SrCaMgSbAs in Cmc2$_{1}$ | r²SCAN+rVV10 | rms displacement along one axis at 298 K (Sr): 0.115 Å | rms displacement along one axis at 298 K (Ca): 0.107 Å | rms displacement along one axis at 298 K (Mg): 0.104 Å | rms displacement along one axis at 298 K (Sb): 0.094 Å | rms displacement along one axis at 298 K (As): 0.105 Å
tetragonal PbTiO3 in P4mm | DFT-r2SCAN | mean electronic permittivity: 5.90 | mean static permittivity: 38.9 | mean polar phonon: 65 meV | mean phonon: 39 meV; vs experimental value: electronic permittivity 7 (300 K), static permittivity 200 (perovskite, approximate value)